Computed values

- amorphous SiO2 bearing 4.1 fluorine atoms per square nanometer, C atom (bonded to H, N and C; one of 2 alike) of intact adsorbed pyridine, coverage 0.69 per nm²: PBEsol ΔSCF on r²SCAN+rVV10 geometries (remark: its lab check passed, but had no case like this; one small patch, and a learned potential made the glass; the surface is metastable, as it has a lower form) carbon 1s ionisation energy referred to the adsorbate-free surface's vacuum level after calibration against a single measured line 292.21 eV